First-principles data

We ran rSCAN on a sheet of Ge2P2Te in P-3m1 (3 layers) and found that its density of states within about 0.2 eV of the Fermi level is 0.400 states/eV per atom. When the (11-20) facet of MoWC in P3m1 (d$_{slab}$ = 6.1 Å) is calculated with DFT (PBEsol), the density of states within about 0.2 eV of the Fermi level is 0.818 states/eV per atom.